First-principles data

BaPtCdSn2 (Imm2) by HSE06 => density of states within about 0.2 eV of the Fermi level 0.380 states/eV per atom